First-principles data

Crystal, Symmetry, Case, Functional, Result
strontium carbonate, "R3m, #160", uniaxially strained by -0.75% along [0001], LDA, "E_strain 0.164 meV per atom; σ (uniaxial, tension positive) -0.314 GPa"
ZnBe2Se3, "Cc, #9", (001) in-plane biaxial strain of +1.2%, r²SCAN, E_strain 2.866 meV per atom; ⟨σ∥⟩ (tension positive) 1.983 GPa
ferroelectric lithium niobate, -, (11-20) in-plane biaxial strain of +1%, N12, E_strain 1.117 meV per atom; ⟨σ∥⟩ (tension positive) 2.391 GPa
TaLi3Se2Te2, "Cmm2, #35", uniaxially strained by +0.75% along [010], r²SCAN, "E_strain 0.073 meV per atom; σ (uniaxial, tension positive) 0.093 GPa"